DFT results

| Formula | Space group | Case | Method | Film RI at 248 nm | Extinction coefficient κ of the film at a wavelength of 248 nm |
|---|---|---|---|---|---|
| Li16Hf8WMo7O48 | R3, No. 146 | gap: HSE06, wavelength: 248, period: 100, width: 30, height: 150 | r2SCAN+U with the gap of HSE06, with independent particles | 2.76 | 1.60 |
| Li3In2AlTe6 | I-42d, No. 122 | gap: G0W0, wavelength: 248, period: 100, width: 30, height: 150 | r2SCAN with the gap of G0W0@r2SCAN, with independent particles | 2.81 | 1.23 |
| Bi3Ti3O11 | Pn-3, No. 201 | gap: HSE06, wavelength: 248, period: 100, width: 30, height: 150 | PBEsol, with independent particles | 2.66 | 1.55 |
| Sc3ZrAu4 | Im-3m | gap: HSE06, wavelength: 248, period: 100, width: 30, height: 150 | r2SCAN, with independent particles | 2.63 | 1.55 |
| Pd6ThO8 | Fm-3m, No. 225 | gap: HSE06, wavelength: 248, period: 100, width: 30, height: 150 | r2SCAN with the gap of HSE06, with independent particles | 1.80 | 1.41 |
| BaBi3O4SeI | Pmn21, No. 31 | gap: own, wavelength: 248, period: 100, width: 30, height: 150 | r2SCAN with the gap of VASP's r2SCAN, with independent particles | 2.57 | 1.44 |
| Rb2NaIn3Te6 | Ibam, No. 72 | gap: G0W0, wavelength: 248, period: 100, width: 30, height: 150 | r2SCAN+rVV10 with the gap of G0W0@r2SCAN, with independent particles | 2.71 | 1.30 |
| Pt2ZrSe4 | I41/a, No. 88 | gap: G0W0, wavelength: 248, period: 100, width: 30, height: 150 | r2SCAN+rVV10 with the gap of G0W0@r2SCAN, with independent particles | 2.78 | 2.52 |
| Ti3NbO7N | Cm, No. 8 | gap: HSE06, wavelength: 248, period: 100, width: 30, height: 150 | r2SCAN with the gap of HSE06, with independent particles | 3.00 | 1.41 |